First-principles data

| Formula | Symmetry | Functional | Magnetization M [Bohr magnetons per atom] |
|---|---|---|---|
| Fe1 La2 Na1 O6 | P21/c, No. 14 | r²SCAN+U | 0.0 |